We ran PBEsol on Sc2InGa2N5 (010) (C2/m, no. 12) (thickness t = 9.0 Å) and found that its ionization potential (IP) is 4.38 eV.

When the (100) surface of Cs2CuAuBr6 (I4/mmm) (7.5 Å film) is calculated with PBEsol, the ionization potential (IP) is 6.12 eV.